DFT results

## monoclinic Cr2Rh6Ir in No. 12
r2SCAN results
Fermi-level DOS projected onto Cr 3d orbitals (per eV per Cr atom): 0.82
Fermi-level DOS projected onto Rh 4d orbitals (per eV per Rh atom): 0.87
Fermi-level DOS projected onto Ir 5d orbitals (per eV per Ir atom): 0.78

## monoclinic VSe2 in No. 12
r²SCAN+rVV10 results
mean atoms-in-molecules (AIM) basin volume for V: 9.7 Å3
mean atoms-in-molecules (AIM) basin volume for Se: 26.0 Å3

## rhombohedral TlMo6S8 in No. 148
r2SCAN results
ε″ (interband, 0.5 eV): 23
ε″ (interband, 0.75 eV): 10
ε″ (interband, 1 eV): 6.3
ε″ (interband, 1.25 eV): 3.0
ε″ (interband, 1.5 eV): 1.9
ε″ (interband, 2 eV): 9.3

## tetragonal Y2RhPd in No. 123
r2SCAN results
mean atoms-in-molecules (AIM) basin volume for Y: 15.0 Å3
mean atoms-in-molecules (AIM) basin volume for Rh: 26.2 Å3
mean atoms-in-molecules (AIM) basin volume for Pd: 26.4 Å3

## monoclinic Ni8Ir2Ge in No. 12
r2SCAN results
nearest-neighbour Ni–Ir distance: 2.48 angstrom
minimum Ni–Ni interatomic distance: 2.48 angstrom
nearest-neighbour Ni–Ge distance: 2.49 angstrom

## orthorhombic Ca3Rh2Sb3 in No. 63
r2SCAN results
nearest-neighbour Rh–Sb distance: 2.61 angstrom
nearest-neighbour Ca–Rh distance: 3.18 angstrom
nearest-neighbour Ca–Sb distance: 3.18 angstrom

## SrCaAuBi in F-43m
r²SCAN+rVV10 results
heat of formation: -0.9 eV/atom

## monoclinic InP3O9 in No. 9
r2SCAN results
elastic tensor component C46: 3.1 GPa